LaCuOS [P4/nmm], +2% biaxial strain in the (001) plane by WC → calculated direct gap Eg,dir 1.484 eV [experiment: unstrained LaCuOS (tetragonal, P4/nmm): optical gap 3.14 eV (direct)]
Li16TaNbP8O [R3], +1% biaxial strain in the (0001) plane by GGA-PBEsol → mean atomic volume 15.9 Å³/atom
ZrSiTe [P4/nmm, no. 129] by PET-OMat-S+D3(BJ) (machine-learned potential) (remark: without LO-TO splitting) → highest-frequency Γ mode without LO–TO splitting 348 cm⁻¹
TaMo3S8 [P-6m2], +1.5% biaxial strain in the (0001) plane by r²SCAN → mean density of states in a window of roughly ±0.4 eV centred on EF 0.172 states/eV per atom
ordered AgNaCl1.5Br0.5 [Pmm2, no. 25] by MACE-MPA-0 (machine-learned potential) → formation enthalpy -1.17 eV per atom
MnFePtCo [Pmmm, no. 47] by GGA-PBE → net magnetization 2.17 μB per atom
Na2Bi2SO3 [Imm2, no. 44] by PBE+D3(BJ) → formation enthalpy -1.19 eV per atom
K2NiF4-type Ba2ZrS4, -0.5% equibiaxial strain in (001) by DFT-LDA (remark: without LO-TO splitting) → highest-frequency Γ mode without LO–TO splitting 402 cm⁻¹